Computed values

According to HSEsol, BiIn₆SbTe₄ in C2/m, No. 12 has a DOS within ~0.4 eV of EF of 0.274 states/eV per atom.

According to HSE06+BSE, MgZrTiO5 in Cmc21 has a lowest direct exciton binding energy of 1.008 eV, an energy of the first bright exciton of 4.068 eV and a refractive index at λ = 589 nm from the Bethe–Salpeter equation of 2.147.

According to PBEsol, Al₃Cu₂NiScY₂ in Amm2, No. 38 has a bulk modulus B of 97 GPa.

According to r²SCAN, AlCo₂FeC in P4/mmm, No. 123 (-2% biaxial strain in the (100) plane) (remark: without LO-TO splitting) has an ω_max(Γ) of 779 1/cm.

At the PET-MAD-S 1.6+D3(BJ) (machine-learned potential) level, FrYSe2 in R-3m (remark: without LO-TO splitting) shows an ω_max(Γ) of 193 1/cm.

At the r²SCAN level, IrMo₂Si₃ in P4/mmm, No. 123 (+2% biaxial strain in the (110) plane) shows a volume of 13.8 A^3/atom.

At the LDA level, Ge₂AsPSe₂ in P1̄, No. 2 (remark: doubtful: it includes the strain energy of another functional's geometry) shows a ΔHf of -0.05 eV per atom.

According to r²SCAN, Cd₃MgS₂Se₂ in Pm, No. 6 has a relative permittivity εr (electronic contribution, averaged over directions) of 5.357 and a n∞ (orientational average) of 2.315.

At the r²SCAN level, Ni₂Pt₂GeSi in P4mm, No. 99 shows a unit-cell edge length a of 3.594 angstrom, a lattice parameter c of 6.091 angstrom, a mass density of 12.84 g/cm³, a mean distance to the closest neighbouring atom of 2.343 angstrom and an average distance from Pt to its 13 nearest neighbors of 2.810 angstrom.

At the LDA level, BaPbTe2 in R-3m shows a directionally averaged hole effective mass (harmonic mean) of 0.310 m_0, an isotropic shear modulus μ (Hill approximation) of 21.16 GPa, a Young's modulus (Voigt–Reuss–Hill average) of 54.18 GPa, an elastic constant C11 of 66.95 GPa and an elastic constant C12 of 19.77 GPa.

According to r²SCAN, BeCdSeTe in P3m1, No. 156 (remark: without LO-TO splitting) has an ω_max(Γ) of 533 1/cm.

According to r²SCAN, AlInScZr in I4/mmm, No. 139 has a DOS within ~0.4 eV of EF of 0.739 states/eV per atom, a highest zone-center phonon frequency of the computed cell of 302.3 1/cm and a mixing enthalpy with respect to P4/mmm Zr₂InAl and P4/mmm Sc₂InAl of 23.32 meV atom⁻¹.